Calculated properties

HSE06 gives trigonal Cs<sub>2</sub>LiLaI<sub>6</sub> in P-3m1, #164 a calculated band gap of 3.9 eV. r²SCAN+SOC gives monoclinic C<sub>2</sub>H<sub>5</sub>N<sub>4</sub>O<sub>3</sub>PZn in C2/c, #15 a valence spin splitting of 0.00 meV, a valence spin splitting coefficient α of 0.00 eV Å, a conduction spin splitting of 0.00 meV and a conduction spin splitting coefficient α of 0.00 eV Å. r²SCAN predicts that tetragonal Sr<sub>2</sub>AuGa<sub>3</sub>Sn<sub>4</sub> in P-4m2, #115 has an elastic constant (C11) of 66.2 GPa, an elastic constant (C12) of 53.5 GPa, an elastic constant (C13) of 35.9 GPa, an elastic constant (C33) of 85.9 GPa, an elastic constant (C44) of 19.3 GPa and an elastic constant (C66) of 11.4 GPa. r²SCAN gives rhombohedral zinc silicon arsenide in R3m, #160 a mean Bader charge (Zn) of 0.56 e, a mean Bader charge (Si) of 1.01 e and a mean Bader charge (As) of -0.79 e. r²SCAN+rVV10 predicts that tetragonal SrCaSn<sub>2</sub>As<sub>2</sub> in P4mm, #99 has a mean interband ε2 from 800 to 2500 nm of 5.8. r²SCAN predicts that cubic Cr<sub>4</sub>Al<sub>13</sub>Si<sub>4</sub> in F-43m, #216 has a plasma frequency of 1.77 eV, a rms Fermi velocity of 3.21 ×10⁵ m/s, a resistivity times mean free path of 54.2 ×10⁻¹⁶ Ω m² and a spin polarisation of current of 29 %. r²SCAN+rVV10 gives rhombohedral Sb<sub>3</sub>As<sub>2</sub> in R-3m, #166 a mean Bader charge (Sb) of 0.25 e and a mean Bader charge (As) of -0.38 e. r²SCAN+rVV10 gives orthorhombic Ag<sub>2</sub>MnSnSe<sub>4</sub> in Pmn2<sub>1</sub>, #31 an electron density of states mass of 0.14 m_e, an effective density of conduction states at 300 K of 1.4e+18 per cm³, a distance to the next conduction band of its spin of 0.75 eV, a hole mass of 0.96 m_e, a hole density of states mass of 1.6 m_e and an effective density of valence states at 300 K of 4.9e+19 per cm³. r²SCAN predicts that orthorhombic Sc<sub>4</sub>CuGa<sub>3</sub> in Pmm2, #25 has a formation energy of -0.6 eV per atom. r²SCAN gives Rh5Pt in P4/mmm a states at the Fermi level per eV per atom of its element (Rh 4d) of 1.37 and a states at the Fermi level per eV per atom of its element (Pt 5d) of 0.99. r²SCAN+rVV10 gives C8H7ClO2 in P21/c a formation energy of -0.3 eV per atom. r²SCAN gives rhombohedral indium(III) fluoride in R-3c, #167 an electron density of states mass of 0.50 m_e, an effective density of conduction states at 300 K of 9e+18 per cm³, a hole mass of 5.8 m_e, a hole density of states mass of 11 m_e, an effective density of valence states at 300 K of 8.9e+20 per cm³ and a distance to the next valence band of 0.00 eV.